Simulation summary

At the r²SCAN level, In7N2PAs4 (#44) shows a calculated E_gap of 0.0 eV.
According to r²SCAN+D3(BJ), ReW2TaS8 (#8) has a density of electronic states g(E) within roughly 0.4 eV on either side of the Fermi level of 0.327 states/eV per atom.